Simulation summary

We ran RPBE//rev-vdW-DF2 on the reaction Ru(C2H5)Cp(CO)2* → Ru(cyclo[CCHCHCHCH])(C2H5)(CO)2* + H* on Ru(0001) precovered with 3.1 C2H5 per nm² (1.59 nm² cell) (remark: the reactant is unbound in this method, so this means little) and found that its Ea from the adsorbed reactant is 0.94 eV.